First-principles data

With HSE06, we obtain for a Ge atom (bonded to 4 Ge at 2.45 to 2.48 Å; 0.8 Å into the Ge from the interface) in a stack of GeO2 layer on the (110) surface of germanium (remark: one small model of the interface) an IAO partial charge on Ge in the ground state of -0.12 e.